Task: estimate the DFT (PBEsol) result for Cl diffusion along the (10-12)[1-210] symmetric tilt grain boundary in hcp Ru (remark: the same calculation in r2SCAN missed its lab check).
Answer: Em of the substitutional Cl–Ru vacancy pair along [1-210] 2.02 eV, Em of the substitutional Cl–Ru vacancy pair along [10-1-1] 2.68 eV, Em(Cl_i) along [1-210], interstitial or interstitialcy 1.04 eV and Em(Cl_i) along [10-1-1], interstitial or interstitialcy 3.94 eV

Task: estimate the r2SCAN+rVV10 result for a CuSbP2S6 monolayer with the CuInP2S6 prototype structure (relaxed from a polar starting point, upward polarization) (remark: not checked against measurements; another form is lower than the polar one).
Answer: geometric thickness (between the outermost planes of atomic centers) 3.44 Å, 2D sheet polarization normal to the plane (positive toward the top) 2.1 pC/m and electrostatic potential difference (top vacuum minus bottom vacuum) 0.237 V

Q: What does RPBE on r2SCAN geometries give for solute Cr atoms in dinickel silicide (Ni2Si) in Pnma (Δμi ≤ 0 and vacancy E_f ≥ 0 as the only bounds on the rich limits, no limits from other compounds) (remark: not checked against measurements)?
A: The equilibrium interstitial diffusion activation energy Q in the Ni-rich limit, measured from its lowest-energy site is 4.10 eV and the equilibrium interstitial diffusion activation energy Q in the Si-rich limit, measured from its lowest-energy site is 4.40 eV.

Task: estimate the LAK on r2SCAN geometries result for an O atom (bonded to 3 Ga at 1.87 to 1.95 Å) (the lower in coupling of 2 such) in amorphous GaZnO_x (Ga/Zn = 5/1) (quenched structure 4, no defects) (remark: such values missed their lab check; a learned potential made the glass).
Answer: NQCC C_Q for ¹⁷O 2.64 MHz

Task: estimate the r2SCAN ΔSCF on r2SCAN+rVV10 geometries result for a surface Ti atom (bonded to 5 N, and to O of the adsorbate; 0.2 Å above the adsorbate-free surface's top heavy atom) beside the adsorbed product of the step Ti(OiPr)4 → Ti(OiPr)3* + OiPr* on clean (100)-oriented TiN surface (adsorbed at an areal density of 0.86/nm²) (remark: its lab check passed, but had no case like this; not fully relaxed in its magnetic state; the product may have lower forms).
Answer: XPS chemical shift of Ti 2p3/2 from the substrate component 0.21 eV, ΔBE_initial(Ti 2p3/2) vs. substrate peak 0.72 eV and Ti 2p3/2 final-state shift vs. the substrate line -0.51 eV

Q: What does RPBE//rev-vdW-DF2 give for CHC(O)CC(O)O* → CHC(O)CCO* + O* on Ir(100) (remark: not checked against measurements)?
A: The ΔrE for separately adsorbed species is 0.32 eV.

Q: What does LAK on r2SCAN geometries give for AlP (F-43m) with C on 6.25% of the P sites (1.5×10²¹ cm⁻³) (periodic array of neutral dopants, at the undoped r2SCAN lattice, no spin-orbit coupling) (remark: not checked against measurements)?
A: The energy shift on doping of the lowest component of the split conduction band minimum is 0.072 eV, the spectral weight of the lowest sublevel of the split CBM is 66 %, the E(2nd-lowest split CBM level, doped) − E_CBM(undoped) is 0.227 eV and the spectral weight of the second-lowest sublevel of the split CBM is 32 %.

Task: estimate the DD-PBE0 on HSE06 geometries result for the Y–H complex (Y_Hf–H_i) in ordered Hf0.5Zr0.5O2 in Pc (polar orthorhombic phase, Hf and Zr in alternate (001) planes, charge +1, spin 1/2, about C1 symmetry, nucleus: Hf with 7 O at 2.07 to 2.16 Å and 1 H at 2.42 Å, 3.22 Å from the atom with the most spin).
Answer: local spin population from Voronoi analysis -0.005 electrons

Task: estimate the RPBE on r2SCAN geometries result for vacancy-assisted Cu migration in Ni2Al3 in P-3m1 (on the Al sublattice, in a pair with one Al vacancy) (remark: not checked against measurements; the host rearranges differently round the pair and the lone vacancy; in the lowest pair an atom of Ni has filled the Al vacancy and left its own site empty).
Answer: Eb(solute–vacancy), with Eb > 0 for attraction 0.13 eV

Q: What does DFT (r2SCAN) give for an O atom (bonded to 3 Zn; to 4 Zn without the defect; 1.71 Å from the defect) at an O vacancy holding two H (charge +2; as one H on metal and a hydroxyl; the missing O was bonded to 4 Zn; nearest metals Zn at 1.9 Å, Zn at 2.0 Å, Zn at 2.2 Å, Zn at 2.4 Å and Zn at 2.7 Å) in amorphous InZnO_x (In/Zn = 1/5) (remark: such values missed their lab check; a learned potential made the glass)?
A: The NQCC C_Q for ¹⁷O is 3.98 MHz and the ηQ is 0.23.

Q: What does PBE0-D3(BJ)/SMD//B3LYP-D4 give for the cleavage of the Si-H bond of SiH2(CH3)-H (a cluster model of hydrogen-rich SiC or SiCO) by OH⁻ in aqueous solution (associative pathway, 3 additional explicit waters, etchant concentration 1 mol/L) (remark: this method missed its lab check)?
A: The Gibbs free energy barrier at 25 °C (largest rise from the reactants or any preceding minimum) is 66.1 kJ/mol and the per-bond log10 TST rate (rate in s⁻¹) for 1 M etchant at T = 25 °C is 1.2.

Q: What does DFT (r2SCAN) give for Ge migration by the vacancy mechanism in TaN in P-62m (on Ta's site, paired with a vacancy of Ta) (remark: not checked against measurements; a structure wasn't relaxed in its final electronic state; activation energies built on it missed their lab check)?
A: The migration energy along [001] is 4.00 eV, the upper bound on Em for in-plane migration in (001) is 5.39 eV, the upper-bound activation energy for migration in three dimensions is 5.63 eV and the maximum saddle-point energy of the dopant-moving jumps, with the lowest dopant–vacancy pair as zero is 1.17 eV.